Calculated properties

| Crystal | Symmetry | Case | Functional | Remark | Result |
|---|---|---|---|---|---|
| β-gallium sesquioxide | C2/m | lithium–hydrogen complex (Li_Ga–Hᵢ), -1 charge state, on the gallium site with 4 oxygen neighbors between 1.84 and 1.87 Å | r2SCAN | such values missed their lab check | O 1s binding energy shift relative to defect-free bulk in the initial-state approximation (single atom 1.2 Å from the defect centre) 0.55 eV; O 1s binding energy shift relative to defect-free bulk in the initial-state approximation (single atom 2.1 Å from the defect centre) -1.36 eV; initial-state O 1s core-level binding-energy shift relative to the perfect crystal, averaged over 2 atoms 2.5 Å from the defect center -1.78 eV; initial-state O 1s core-level binding-energy shift relative to the perfect crystal, averaged over 2 atoms 2.7 Å from the defect center -0.21 eV; initial-state O 1s core-level binding-energy shift relative to the perfect crystal, averaged over 2 atoms 3.7 Å from the defect center -0.17 eV |
| sapphire (aluminum(III) oxide) | - | carbon–gallium complex (C_O–Ga_Al), net charge +2 e | r2SCAN | such values missed their lab check | O 1s binding energy shift relative to defect-free bulk in the initial-state approximation (single atom 2.7 Å from the defect centre) 1.03 eV; initial-state O 1s core-level binding-energy shift relative to the perfect crystal (single atom 3.2 Å from the defect center, lower value of the 2 inequivalent sites at that distance) 0.81 eV; O 1s BE shift vs. defect-free bulk in the initial-state approximation (single atom 3.2 Å from the defect centre, higher-valued of 2 environments at this distance) 1.15 eV; O 1s binding energy shift relative to defect-free bulk in the initial-state approximation (single atom 3.3 Å from the defect centre) 0.63 eV; O 1s binding energy shift relative to defect-free bulk in the initial-state approximation (single atom 4.1 Å from the defect centre) 1.03 eV; O 1s binding energy shift relative to defect-free bulk in the initial-state approximation (single atom 4.4 Å from the defect centre) 1.04 eV |
| monoclinic zirconium(IV) oxide | - | gallium–silicon complex (Ga_Zr–Si_Zr), net charge -1 e | r2SCAN | such values missed their lab check | O 1s binding energy shift relative to defect-free bulk in the initial-state approximation (single atom 2.9 Å from the defect centre) -0.31 eV; O 1s binding energy shift relative to defect-free bulk in the initial-state approximation (single atom 3.0 Å from the defect centre) 0.20 eV; O 1s binding energy shift relative to defect-free bulk in the initial-state approximation (single atom 3.4 Å from the defect centre) -0.65 eV; O 1s binding energy shift relative to defect-free bulk in the initial-state approximation (single atom 3.6 Å from the defect centre) -0.18 eV; O 1s binding energy shift relative to defect-free bulk in the initial-state approximation (single atom 3.8 Å from the defect centre) -0.82 eV; O 1s binding energy shift relative to defect-free bulk in the initial-state approximation (single atom 4.4 Å from the defect centre) -0.78 eV |
| m-hafnium(IV) oxide | - | bromine atom occupying an oxygen lattice site (Br_O), -1 charge state, on the oxygen site with 3 hafnium neighbors between 2.04 and 2.14 Å | r2SCAN | such values missed their lab check | O 1s binding energy shift relative to defect-free bulk in the initial-state approximation (single atom 2.6 Å from the defect centre) -0.39 eV; initial-state O 1s core-level binding-energy shift relative to the perfect crystal (single atom 2.7 Å from the defect center, lower value of the 2 inequivalent sites at that distance) -0.31 eV; O 1s BE shift vs. defect-free bulk in the initial-state approximation (single atom 2.7 Å from the defect centre, higher-valued of 2 environments at this distance) -0.01 eV; initial-state O 1s core-level binding energy shift relative to pristine bulk for an atom 2.9 Å from the defect center (3rd highest value among 3 inequivalent site types at that distance) -0.36 eV; initial-state O 1s core-level binding energy shift relative to the pristine crystal for an atom 2.9 Å from the defect center (2nd highest value among 3 inequivalent site types at that distance) -0.10 eV; initial-state O 1s BE shift vs. pristine bulk (one atom at 2.9 Å from the defect center, highest-valued of 3 distinct environments there) 0.05 eV |